Calculated properties

formula & case & functional & remark & activation barrier relative to the adsorbed reactants [eV] & ΔE‡ measured from the separated reactants [eV] & reverse activation barrier [eV] \\
\hline
a-SiO₂ with 4.1 surface OH sites per nm² & etch step (*O)2Si(OH)2 + H2O(g) → (*O)Si(OH)3 + *OH (H2O breaking the Si-O back bond, with a neighbouring group of the surface as the proton's relay; once the site has reacted with 1 H2O), reacting Si initially has O nearest neighbors at 1.61, 1.63, 1.63 and 1.63 Å and loses its bond to the one at 1.63 Å, 1.45 nm² cell & HSE06-D3(BJ)//r2SCAN+rVV10 with a CCSD(T) cluster correction & r2SCAN+rVV10 missed its lab check on barriers; one patch of a glass that a learned potential made; one site of one small amorphous model; the surface is metastable, as it has a lower form & 2.11 & 1.44 & 1.65 \\